compound, space group, theory, net moment [μB/atom]
Rb4MgMn3F12, Im-3m, PBE+U, 0.25